Calculated properties

crystal	case	functional	remark	A$_{iso}$(¹⁹⁵Pt) [MHz]
2H-aluminium nitride	aluminum-site platinum, charge +2, spin 1/2, about Cs symmetry, nucleus: Pt with 4 N at 1.97 to 2.03 Å, part of the defect and with the most spin	PBEsol on HSE06 geometries	transition-metal guests' couplings missed their lab check; much of the isotropic part may be the PAW potential's error; the orbital term is left out, and may be large	-533